{"compound": "an O vacancy near the interface of SiO2 on the polar faces of GaN", "system": "0.7 Å into the amorphous SiO2 from interface 1, the Ga face, (0001), of GaN against SiO2", "method": "TASK", "remark": "one site in one model; shallow levels aren't counted", "most stable defect charge state with the Fermi energy at the valence-band maximum of GaN [e]": 2, "thermodynamically stable charge state at E_F = E_CBM in GaN [e]": -1}
{"compound": "interstitial H near the Si3N4/GaN interfaces on both polar faces", "system": "5.4 Å into the GaN from interface 2, the N face, (000-1), of GaN against Si3N4, bonded to 1 Ga + 1 N at charge +1, bonded to 3 Ga at charge -1", "method": "hybrid DFT (HSE06)", "remark": "one site in one model; shallow levels aren't counted", "most stable defect charge state with the Fermi energy at the valence-band maximum of GaN [e]": 1, "thermodynamically stable charge state at E_F = E_CBM in GaN [e]": -1}